Computed values

According to DFT-PBE, a 2D slab of NbTe₂ has an electron work function of 4.64 eV. According to hybrid DFT (HSE06), a 2D slab of C (+1% biaxial strain in its plane) (remark: doubtful) has an electron work function of 4.35 eV. According to DFT-PBEsol, a 2D slab of Re₂VS₄Se₂ (+2% biaxial strain in its plane) (remark: doubtful) has an electron work function of 4.18 eV. At the DFT (LDA) level, a 2D slab of NbSe₂ (+2% biaxial strain in its plane) shows an electron work function of 5.83 eV. According to DFT-PBEsol, a sheet of VOBr (+2% biaxial strain in its plane) has an electron work function of 5.07 eV. According to PBEsol+SOC, a 2D slab of HgSiCSe (remark: doubtful) has an electron work function of 4.24 eV. At the vdW-DF-C09 level, a 2D slab of VOCl (-2% biaxial strain in its plane) shows an electron work function of 5.15 eV. At the DFT (r2SCAN) level, a 2D slab of TaSe₂ (+1.5% uniaxial strain along a shortest lattice vector) shows an electron work function of 5.56 eV. At the revPBE level, a 2D slab of VS₂ (+1.5% uniaxial strain in its plane, at right angles to a shortest lattice vector) shows an electron work function of 5.49 eV. At the DFT-PBEsol level, a 2D slab of NbS₂ shows an electron work function of 6.11 eV. At the r2SCAN+rVV10 level, a 2D slab of TaWS₃Se (-1% uniaxial strain in its plane, at right angles to a shortest lattice vector) (remark: doubtful) shows an electron work function of 5.77 eV. According to RPBE, a 2D slab of MoReS₄ has an electron work function of 4.33 eV. At the DFT-PBEsol level, a 2D slab of MoReSe₄ (on the lattice of MoReS4) shows an electron work function of 4.22 eV. According to DFT (r2SCAN), a 2D slab of HfReS₂Se₂ (remark: doubtful) has an electron work function of 5.87 eV. According to optB88-vdW, a 2D slab of NbMoSe₃Te (remark: doubtful) has an electron work function of 5.76 eV. According to PW91, a 2D slab of VPtS₂Se₂ has an electron work function of 5.55 eV. At the DFT-PBEsol level, a sheet of HfVSe4 (on the lattice of HfVS4) shows an electron work function of 5.16 eV. At the DFT-PBEsol level, a 2D slab of WReSe₄ shows an electron work function of 4.32 eV. According to AM05, a 2D slab of GaSbSe₃ (on the lattice of InSbSe3) (remark: doubtful) has an electron work function of 5.38 eV. At the DFT (r2SCAN) level, a 2D slab of Nb₃Se₄S₂ shows an electron work function of 5.12 eV. According to rSCAN, a 2D slab of TiZrPTe₂ (+2.4% uniaxial strain in its plane, at right angles to a shortest lattice vector) has an electron work function of 5.18 eV. According to DFT-PBE, a 2D slab of CrTe₂ (+4% uniaxial strain in its plane, at right angles to a shortest lattice vector) has an electron work function of 5.10 eV. According to DFT-PBEsol, a sheet of CdFeBr4 has an electron work function of 5.19 eV. According to DFT (LDA), a 2D slab of ordered Hf₀.₅Zr₀.₅Se₅ has an electron work function of 5.18 eV.